rupture of the Si–O linkage of Si(OSiH3)2(OH)-OSiH3 (a molecular model of SiO2) in water on attack by HO2⁻ (whose O–O linkage stays intact), 3 extra explicit H2O, [etchant] = 1 M, associative pathway
functional: r²SCAN-D4/SMD//B3LYP-D4
remark: this method missed its lab check
Gibbs free energy of the reactant complex relative to the separated reactants at 25 °C: -21.4 kJ mol⁻¹
Gibbs free energy of the first transition state (Si-O bond formation) relative to the separated reactants at 25 °C: 32.0 kJ mol⁻¹
G_rel of the intermediate (adduct, 25 °C, separated reactants as reference): -0.1 kJ mol⁻¹
Gibbs energy of the Si–O cleavage transition state (TS2) at 25 °C measured from the reactants at infinite separation: 41.6 kJ mol⁻¹
Gibbs free energy change from the separated reactants to the product complex at 25 °C: 0.0 kJ mol⁻¹

β-Si3N4(0001) covered with NH2 (6.0 nm⁻²) and NH (6.0 nm⁻²), band of the rock of NH2 bonded to Si (the higher in wavenumber of 2 such; one mode per cell) at the reacting site after the step N-H* + SiMe3(NMe2) → N-SiMe2(NMe2)* + CH4, lateral cell size 1.5 nm²
functional: DFT-PBEsol
remark: not checked against measurements; the product may have lower forms
integrated IR absorption intensity per cell, polarised along the surface normal: 12 km/mol

cleavage of the Ga-O bond in Ga(OH)2(H2O)-OSi(OH)3 (a model cluster for Ga silicate) by aqueous HCl, microsolvated by 3 additional H2O, c(preassociated etchant) = 1 mol/L, entering ligand first adds to the metal center
functional: LC-ωPBE-D3(BJ)/SMD//B3LYP-D4
remark: this method missed its lab check; includes the metal's uptake of water; the metal may hold too few waters; forms with a further bridge, which can be much lower, were left out
Gibbs free energy of the reactant complex relative to the separated reactants at 25 °C: -27.3 kJ mol⁻¹
Gibbs free energy of the first transition state (Ga-Cl bond formation) relative to the separated reactants at 25 °C: -20.7 kJ mol⁻¹
Gibbs energy change at 25 °C from the separated reactants to the first intermediate (bond uncleaved, metal bearing a new group other than water): -49.8 kJ mol⁻¹
free energy of intermediate 2, with the bond unbroken and a new non-aqua ligand on the metal centre, relative to the isolated reactants at 25 °C: -26.4 kJ mol⁻¹
Gibbs free energy of TS3 (Ga-O bond cleavage) relative to the separated reactants at 25 °C: -18.5 kJ mol⁻¹
Gibbs free energy change from the separated reactants to the product complex at 25 °C: -39.2 kJ mol⁻¹

Ga4Ti2Zr (I4/mmm), r²SCAN geometry
functional: DFT-PBEsol
product of bulk resistivity and electron mean free path for current along a, with constant mean free path: 17.7 ×10⁻¹⁶ Ω m²
ρλ along the c axis at constant λ: 8.77 ×10⁻¹⁶ Ω m²
resistivity-mean free path product ρλ in the constant-λ approximation (from the orientationally averaged conductivity): 13.2 ×10⁻¹⁶ Ω m²

wet-chemical oxidation by aqueous ClO⁻ of the Ge-H bond in GeH(GeH3)2-H (cluster model for germanium), 3 additional explicit water molecules, 1 M etchant, single-step oxidation
functional: ωB97M-V/C-PCM//B3LYP-D4
remark: this method missed its lab check; B3LYP-D4 and ωB97M-V disagree, so the saddle may be misplaced; ωB97M-V's barriers for Ge and SiGe are far above those from measured etch rates
Gibbs free energy of activation ΔG‡ at 25 °C for the greatest climb from the reactants or any previously reached minimum: 136.4 kJ mol⁻¹
log10 of the reaction rate per bond in 1/s from the Eyring equation at 25 °C with 1 M etchant: -11.1

SiGe oxide etching by HF2⁻(aq) (cluster Ge(OH)3-OSiH3, Ge-O bond broken), 3 extra explicit H2O, [etchant] = 1 M, associative pathway
functional: ωB97M-V/C-PCM//B3LYP-D4
remark: this method missed its lab check; the change with temperature is unreliable
log10 of the reaction rate per bond in 1/s from the Eyring equation at 80 °C with 1 M etchant: 6.9

gas-phase dissociative ionization e⁻ + SbH2(OMe) → SbH2⁺ + OCH3 + 2 e⁻
functional: PBE0-D3(BJ)//ωB97X-D3(BJ)
remark: not checked against measurements
thermochemical threshold at 0 K: 11.28 eV

reaction Ru(EtCp)2* → Ru(cyclo[C(CHCH3)CHCHCHCH])(EtCp)* + H* on Ru(0001) precovered with 5.0 O per nm², simulation cell of 1.59 nm² in the surface plane
functional: harmonic transition-state theory on r²SCAN+rVV10//rev-vdW-DF2
remark: the same calculation in rev-vdW-DF2 missed its lab check on clean surfaces' barriers; the barrier may be too high, as the path starts above the reactants' lowest state; any barrier to entering the layer is left out; may be too fast, as any rise to the separated fragments isn't counted
common logarithm of the reaction probability per surface collision from the gas phase at 300 °C, layer blocking not included: 0.0

TiBr4 on Ti-covered, Si-terminated TiSi2(111) (C54 phase, Ti coverage 17.6 nm⁻²), simulation cell of 1.36 nm² in the surface plane
functional: rev-vdW-DF2
remark: this method missed its lab check on clean surfaces; the program warned about an electronic state; it may split as it lands
adsorption energy E_ads (negative = bound): -6.00 eV

a-In–Ga–Zn–O with cation ratio In:Ga:Zn = 1:4:1, O atom (neighbours Ga at 1.84 Å (which has 3 O), Ga at 1.84 Å (4 O), Ga at 2.06 Å (5 O); 2.89 Å from the defect) at an O vacancy (charge +1; the missing O was bonded to 1 In and 2 Ga; nearest metals Ga at 1.5 Å, Ga at 1.8 Å, In at 2.2 Å, Ga at 3.4 Å and In at 3.4 Å)
functional: DFT (r2SCAN)
remark: a learned potential made the glass; this form is never the stable one in HSE06
local s spin magnetization inside the PAW sphere: 0.005 electrons
p-projected spin density integrated over the atomic PAW sphere: 0.046 electrons

TS1 for Ge–Si bond cleavage in Ge(SiH3)F2-SiH3 (SiGe cluster model) by aqueous HF2⁻, 3 further explicit waters, etchant at 1 mol/L, associative path; at this point: Ge-O forms and 2 H transfers
functional: B3LYP-D4/C-PCM
Ge-Si bond distance (bond to the leaving group): 2.397 Å
imaginary frequency magnitude: 755 cm-1
d(Ge–O) of the forming bond: 2.140 Å
angle between the forming bond and the leaving-group bond: 91 degrees

dissociation of adsorbed CH3CH2O into adsorbed CH3CHO and H on Ir(111)
functional: optB88-vdW//rev-vdW-DF2
remark: the same calculation in rev-vdW-DF2 missed its lab check
activation energy (E_a) relative to the adsorbed reactant state: 0.23 eV

clean Cu(111) surface, reaction [C11H19O2]* + Hf(NMe2)4 → NMe2* + [C11H19O2]Hf(NMe2)3* (Hf(NMe2)4 = tetrakis(dimethylamido)hafnium) at a full inhibitor layer of 2,2,6,6-tetramethyl-3,5-heptanedione (enol) (bound by Hthd → C11H19O2* + ½ H2; 1.3 per nm²), lateral cell area: 1.48 nm²
functional: r²SCAN+rVV10
remark: an unconfirmed saddle
interatomic distance between the reacting hafnium and oxygen atoms at the transition state: 2.12 Å
interatomic distance between the reacting hafnium and nitrogen atoms at the transition state: 3.06 Å
interatomic distance between the reacting nitrogen and copper atoms at the transition state: 2.02 Å

amorphous form of InGaZnO4, Ga atom (with a share of the trapped electrons; neighbours O at 1.84, 1.87, 1.90 and 1.91 Å; nearest metal In at 3.07 Å; 2.26 Å from the defect) at an O vacancy (charge 0; the missing O was bonded to 1 In, 1 Ga and 1 Zn; nearest metals In at 1.8 Å, Zn at 1.9 Å, Ga at 2.3 Å, In at 2.9 Å and In at 3.5 Å)
functional: DFT (r2SCAN)
remark: not checked against measurements; a learned potential made the glass; with the core hole its sign may differ
initial-state Ga 1s core-level binding energy shift relative to the Ga average in the defect-free film: 0.65 eV
initial-state ΔBE(Ga 1s) vs. the same atom without the defect: 0.55 eV

gas-phase reaction ScCl2I → ScCl2 + I
functional: ωB97M(2)//PBE0-D3(BJ)
remark: not checked against measurements
BDE_298: 351.3 kJ mol⁻¹

pristine am-Al2O3 surface, Hf atom (in Cl3Hf; bonded to 3 Cl, and to 2 O of the surface) of reacted HfCl4 (split into Cl3Hf (on Al and O) and Cl (on Al)), adsorbed at a surface density of 0.90 × 10¹⁴ per cm²
functional: r²SCAN ΔSCF on r²SCAN+rVV10 geometries
remark: its lab check passed, but had no case like this; one small patch, and a learned potential made the glass; its calibration, in a metal, may not carry over; other products may be lower; less sure for a transition metal in a compound
Hf 4f7/2 binding energy (referenced to the vacuum level of the adsorbate-free surface, calibrated to one measured line): 23.52 eV